DFT results

bare (110)-oriented molybdenum surface, C atom (in C4H4S; bonded to H and C, and to 3 Mo of the surface) of reacted thiophene (rearranged), θ = 0.89 nm⁻² by PBEsol ΔSCF on r2SCAN+rVV10 geometries (remark: its lab check passed, but had no case like this; other products may be lower) -> core-level C 1s binding energy (from the Fermi level, calibrated to one measured line) 284.02 eV
F⁻-assisted hydrolysis of the Si–N bond in the silicon nitride cluster model SiF3-N(SiH3)2 in aqueous solution, etchant conc. 1 M, 3 added explicit waters, 2nd alternate to the lowest path located, associative type by r2SCAN-D4/SMD//B3LYP-D4 (remark: this method missed its lab check; rough, as a constrained structure stands in for a saddle; ωB97M-V's Si-N barriers are far below those from measured etch rates) -> Gibbs energy barrier at 25 °C (largest rise from the reactants or any minimum reached first) 72.8 kJ/mol